Calculated properties

Formula; Symmetry; Case; Theory; Remark; Result
La3GeN; P4/mbm; (100) surface, 7.0 Å film; r2SCAN-L; doubtful: it includes the strain energy of another functional's geometry; surface energy 0.72 J/m²
BaSrSn₃O₈; Cm, monoclinic; -; DFT (r2SCAN); -; effective mass of electrons 0.37 mₑ
V₉Te₈; P1, triclinic; bismuth atom occupying a vanadium lattice site (site 1 of 9), substitution level 1/18; DFT (LDA); doubtful; "density of states N(E) averaged over approximately EF ± 0.4 eV 0.997 states/eV per atom; spin polarization ratio near the Fermi energy 22.80 %; total spin moment ms of the cell 19.3 μ_B; maximum spin magnetic moment on a single atom 2.207 μ_B"
Ti₁₀Ga₃As₃; P-62m, hexagonal; niobium atom occupying a titanium lattice site (next to 2 As, 3 Ga and 10 Ti), substitution level 1/20; r2SCAN+rVV10; -; density of states N(E) averaged over approximately EF ± 0.4 eV 0.701 states/eV per atom
(0 0 1)-oriented ScZrGe surface; P4/nmm, tetragonal; 22.5 Å thick; HISS; doubtful: it includes the strain energy of another functional's geometry; surface energy 1.02 J/m²
UAu₂Sn; R-3m, rhombohedral; bismuth atom occupying a tin lattice site, substitution level 1/8; DFT (PBEsol); -; "cell parameter a 4.928 Å; lattice parameter c 12.03 Å; average nearest-neighbor distance at the 8-coordinate dopant site 3.078 Å; atomic volume change ΔΩ/Ω0 0.808 %"
Ni12P5; P-1; neutral P interstitial, 34-atom cell; hybrid DFT (HSE06); -; density of states N(E) averaged over approximately EF ± 0.4 eV 0.345 states/eV per atom
Ta8SeS3; I4mm; -; rev-vdW-DF2; -; volume 17.5 A^3/atom
Ba₅Ag₂Sn; Fmmm, orthorhombic; lead atom occupying a silver lattice site, substitution level 1/8; DFT (PBEsol); -; density of states N(E) averaged over approximately EF ± 0.4 eV 0.947 states/eV per atom
(1 0 0)-oriented CaMgGa₃ surface; I-4m2, tetragonal; 8.5 Å thick; DFT (LDA); -; work function 3.87 eV
Pt₁₃Ag₃; P-6m2, hexagonal; neutral platinum monovacancy (next to 2 Ag and 10 Pt), periodic cell with 48 atoms; r2SCAN+rVV10+SOC; -; density of states N(E) averaged over approximately EF ± 0.4 eV 0.999 states/eV per atom
fluorite-type nickel disilicide; -; neutral nickel monovacancy, 24-site supercell, μ_Si at the Si-rich limit; DFT (LDA); doubtful: it includes the strain energy of another functional's geometry; E_form 1.21 eV